Calculated properties

Within LAK, L12 NbRu<sub>3</sub> (r2SCAN-relaxed structure) is found to have a product ρλ of resistivity and mean free path (constant mean free path) of 4.92 ×10⁻¹⁶ Ω m².
Within r2SCAN meta-GGA, orthorhombic NbRuP [Pnma] (geometry optimized at the r²SCAN level, axis convention b < a < c) is found to have a product ρλ of resistivity and mean free path (constant mean free path, along a) of 37.3 ×10⁻¹⁶ Ω m², a product ρλ of resistivity and mean free path (constant mean free path, along b) of 32.2 ×10⁻¹⁶ Ω m², a product ρλ of resistivity and mean free path (constant mean free path, along c) of 64.7 ×10⁻¹⁶ Ω m² and a product ρλ of resistivity and mean free path (constant mean free path, from the conductivity's mean over directions) of 40.9 ×10⁻¹⁶ Ω m².
Within r2SCAN with spin–orbit coupling, orthorhombic ScCd<sub>7</sub> [Cmcm] (r2SCAN-relaxed structure, a < c < b) is found to have a product ρλ of resistivity and mean free path (constant mean free path, along a) of 18.4 ×10⁻¹⁶ Ω m², a product ρλ of resistivity and mean free path (constant mean free path, along b) of 16.9 ×10⁻¹⁶ Ω m², a product ρλ of resistivity and mean free path (constant mean free path, along c) of 17.5 ×10⁻¹⁶ Ω m² and a product ρλ of resistivity and mean free path (constant mean free path, from the conductivity's mean over directions) of 17.6 ×10⁻¹⁶ Ω m².
L12 LaSn<sub>3</sub> [Pm-3m] was studied in RPBE (remark: not checked against measurements; the lattice has imaginary phonons at 295 K in one or more functionals), where its product ρλ of resistivity and mean free path (constant mean free path) equals 9.97 ×10⁻¹⁶ Ω m².
Within r2SCAN meta-GGA, CsCl-type IrAl (remark: not checked against measurements) is found to have a product ρλ of resistivity and mean free path (constant mean free path) of 24.0 ×10⁻¹⁶ Ω m².
Within r2SCAN meta-GGA, orthorhombic PdSn<sub>3</sub> [Cmce] (r²SCAN geometry, b < c < a setting) is found to have a product ρλ of resistivity and mean free path (constant mean free path, along a) of 17.7 ×10⁻¹⁶ Ω m², a product ρλ of resistivity and mean free path (constant mean free path, along b) of 18.1 ×10⁻¹⁶ Ω m², a product ρλ of resistivity and mean free path (constant mean free path, along c) of 20.2 ×10⁻¹⁶ Ω m² and a product ρλ of resistivity and mean free path (constant mean free path, from the conductivity's mean over directions) of 18.6 ×10⁻¹⁶ Ω m².
Within HSE06 hybrid DFT, rhombohedral Zr<sub>3</sub>O [R-3c] (r2SCAN-relaxed structure) is found to have a product ρλ of resistivity and mean free path (constant mean free path, along a) of 59.0 ×10⁻¹⁶ Ω m², a product ρλ of resistivity and mean free path (constant mean free path, along c) of 21.3 ×10⁻¹⁶ Ω m² and a product ρλ of resistivity and mean free path (constant mean free path, from the conductivity's mean over directions) of 37.1 ×10⁻¹⁶ Ω m².
monoclinic OsGe<sub>2</sub> [C2/m] (r²SCAN geometry, b < c < a setting) was studied in DFT (PBEsol) (remark: it has a gap, or nearly one, in some functional, so may be no metal), where its product ρλ of resistivity and mean free path (constant mean free path, from the conductivity's mean over directions) equals 83.2 ×10⁻¹⁶ Ω m².
Within r2SCAN with spin–orbit coupling, L11 PtCu (r2SCAN-relaxed structure) is found to have a product ρλ of resistivity and mean free path (constant mean free path, along a) of 7.15 ×10⁻¹⁶ Ω m², a product ρλ of resistivity and mean free path (constant mean free path, along c) of 17.4 ×10⁻¹⁶ Ω m² and a product ρλ of resistivity and mean free path (constant mean free path, from the conductivity's mean over directions) of 8.91 ×10⁻¹⁶ Ω m².
Within r2SCAN meta-GGA, tetragonal CsRh<sub>2</sub>As<sub>2</sub> [I4/mmm] (r2SCAN-relaxed structure) is found to have a product ρλ of resistivity and mean free path (constant mean free path, along a) of 19.4 ×10⁻¹⁶ Ω m², a product ρλ of resistivity and mean free path (constant mean free path, along c) of 160 ×10⁻¹⁶ Ω m² and a product ρλ of resistivity and mean free path (constant mean free path, from the conductivity's mean over directions) of 27.4 ×10⁻¹⁶ Ω m².
Within r2SCAN meta-GGA, hexagonal Ni<sub>2</sub>HfSb [P6<sub>3</sub>/mmc] (r2SCAN-relaxed structure) is found to have a product ρλ of resistivity and mean free path (constant mean free path, along a) of 12.0 ×10⁻¹⁶ Ω m², a product ρλ of resistivity and mean free path (constant mean free path, along c) of 32.2 ×10⁻¹⁶ Ω m² and a product ρλ of resistivity and mean free path (constant mean free path, from the conductivity's mean over directions) of 15.2 ×10⁻¹⁶ Ω m².
Ta2Se [P4/nmm] (r2SCAN structure) was studied in HSE06 hybrid DFT (remark: without dispersion, so weakly bound layers or chains may lie too far apart), where its product ρλ of resistivity and mean free path (constant mean free path, along a) equals 17.9 ×10⁻¹⁶ Ω m², its product ρλ of resistivity and mean free path (constant mean free path, along c) equals 41.3 ×10⁻¹⁶ Ω m² and its product ρλ of resistivity and mean free path (constant mean free path, from the conductivity's mean over directions) equals 22.1 ×10⁻¹⁶ Ω m².
La3Se4 [I-43d] (r2SCAN structure) was studied in r2SCAN meta-GGA (remark: without dispersion, so weakly bound layers or chains may lie too far apart), where its product ρλ of resistivity and mean free path (constant mean free path) equals 26.0 ×10⁻¹⁶ Ω m².
Within DFT (PBEsol), orthorhombic YReB<sub>4</sub> [Pbam] (r²SCAN geometry, c < a < b setting) is found to have a product ρλ of resistivity and mean free path (constant mean free path, along a) of 19.3 ×10⁻¹⁶ Ω m², a product ρλ of resistivity and mean free path (constant mean free path, along b) of 37.6 ×10⁻¹⁶ Ω m², a product ρλ of resistivity and mean free path (constant mean free path, along c) of 22.9 ×10⁻¹⁶ Ω m² and a product ρλ of resistivity and mean free path (constant mean free path, from the conductivity's mean over directions) of 24.6 ×10⁻¹⁶ Ω m².
Within r2SCAN with spin–orbit coupling, orthorhombic Ca<sub>2</sub>Hg [Pnma] (geometry optimized at the r²SCAN level, axis convention b < a < c) is found to have a product ρλ of resistivity and mean free path (constant mean free path, along a) of 39.5 ×10⁻¹⁶ Ω m², a product ρλ of resistivity and mean free path (constant mean free path, along b) of 15.6 ×10⁻¹⁶ Ω m², a product ρλ of resistivity and mean free path (constant mean free path, along c) of 49.9 ×10⁻¹⁶ Ω m² and a product ρλ of resistivity and mean free path (constant mean free path, from the conductivity's mean over directions) of 27.4 ×10⁻¹⁶ Ω m².
hexagonal Li<sub>2</sub>ZnGe [P6<sub>3</sub>/mmc] (r2SCAN-relaxed structure) was studied in r2SCAN with spin–orbit coupling, where its product ρλ of resistivity and mean free path (constant mean free path, along a) equals 38.6 ×10⁻¹⁶ Ω m², its product ρλ of resistivity and mean free path (constant mean free path, along c) equals 160 ×10⁻¹⁶ Ω m² and its product ρλ of resistivity and mean free path (constant mean free path, from the conductivity's mean over directions) equals 51.7 ×10⁻¹⁶ Ω m².
Within LAK, NaSnS2 [R-3m] (r2SCAN structure) (remark: the lattice has imaginary phonons at 295 K in one or more functionals) is found to have a product ρλ of resistivity and mean free path (constant mean free path, along a) of 17.0 ×10⁻¹⁶ Ω m², a product ρλ of resistivity and mean free path (constant mean free path, along c) of 40.9 ×10⁻¹⁶ Ω m² and a product ρλ of resistivity and mean free path (constant mean free path, from the conductivity's mean over directions) of 21.1 ×10⁻¹⁶ Ω m².
Within r2SCAN with spin–orbit coupling, LaPd2Al3 [P6/mmm] (r2SCAN structure) is found to have a product ρλ of resistivity and mean free path (constant mean free path, along a) of 10.8 ×10⁻¹⁶ Ω m², a product ρλ of resistivity and mean free path (constant mean free path, along c) of 15.6 ×10⁻¹⁶ Ω m² and a product ρλ of resistivity and mean free path (constant mean free path, from the conductivity's mean over directions) of 12.0 ×10⁻¹⁶ Ω m².
Within DFT (PBEsol), hexagonal ZrIr<sub>3</sub>B<sub>4</sub> [P6<sub>3</sub>/m] (r2SCAN-relaxed structure) is found to have a product ρλ of resistivity and mean free path (constant mean free path, along a) of 30.0 ×10⁻¹⁶ Ω m², a product ρλ of resistivity and mean free path (constant mean free path, along c) of 11.1 ×10⁻¹⁶ Ω m² and a product ρλ of resistivity and mean free path (constant mean free path, from the conductivity's mean over directions) of 19.1 ×10⁻¹⁶ Ω m².
hexagonal La<sub>3</sub>TiSb<sub>5</sub> [P6<sub>3</sub>/mcm] (r2SCAN-relaxed structure) was studied in HSE06 hybrid DFT (remark: without dispersion, so weakly bound layers or chains may lie too far apart), where its product ρλ of resistivity and mean free path (constant mean free path, along a) equals 52.6 ×10⁻¹⁶ Ω m², its product ρλ of resistivity and mean free path (constant mean free path, along c) equals 19.2 ×10⁻¹⁶ Ω m² and its product ρλ of resistivity and mean free path (constant mean free path, from the conductivity's mean over directions) equals 33.3 ×10⁻¹⁶ Ω m².
tetragonal Ru<sub>2</sub>Al<sub>3</sub> [I4/mmm] was studied in DFT (PBEsol) (remark: not checked against measurements), where its product ρλ of resistivity and mean free path (constant mean free path, along a) equals 13.6 ×10⁻¹⁶ Ω m², its product ρλ of resistivity and mean free path (constant mean free path, along c) equals 30.7 ×10⁻¹⁶ Ω m² and its product ρλ of resistivity and mean free path (constant mean free path, averaged over directions) equals 16.7 ×10⁻¹⁶ Ω m².
Within DFT (PBEsol), CaAu5 [F-43m] (r2SCAN structure) is found to have a product ρλ of resistivity and mean free path (constant mean free path) of 19.9 ×10⁻¹⁶ Ω m².
hexagonal LaCuSi [P6<sub>3</sub>/mmc] (r2SCAN-relaxed structure) was studied in LAK, where its product ρλ of resistivity and mean free path (constant mean free path, along a) equals 33.1 ×10⁻¹⁶ Ω m², its product ρλ of resistivity and mean free path (constant mean free path, along c) equals 79.7 ×10⁻¹⁶ Ω m² and its product ρλ of resistivity and mean free path (constant mean free path, from the conductivity's mean over directions) equals 41.1 ×10⁻¹⁶ Ω m².
Within LAK, hexagonal ZrRuAs (r2SCAN-relaxed structure) is found to have a product ρλ of resistivity and mean free path (constant mean free path, along a) of 32.8 ×10⁻¹⁶ Ω m², a product ρλ of resistivity and mean free path (constant mean free path, along c) of 8.06 ×10⁻¹⁶ Ω m² and a product ρλ of resistivity and mean free path (constant mean free path, from the conductivity's mean over directions) of 16.2 ×10⁻¹⁶ Ω m².